{"compound": "Cu2AuSn", "space_group": "P4/mmm", "method": "rVV10", "density of states within about 0.2 eV of the Fermi energy [states/eV per atom]": 0.305, "mean magnitude of the group velocity on the Fermi surface [10⁵ m/s]": 10.45}